Simulation summary

| compound | symmetry | case | method | result | measured |
|---|---|---|---|---|---|
| orthorhombic BaTiO3 | - | (010) biaxial strain, ε = -0.75% | PBEsol | lowest optical phonon at the zone centre (negative if imaginary) 82.84 cm⁻¹; mean electronic relative permittivity 6.203; long-wavelength refractive index (mean over directions) 2.491 | unstrained BaTiO3 (P4mm): electronic permittivity 5.8 (square of refractive index); unstrained BaTiO3 (orthorhombic, Amm2): refractive index 2.395 (at 589 nm, least principal value) |
| In4Te2SeS | Pm | - | HSE06@PBE | calculated smallest direct gap 0.846 eV | - |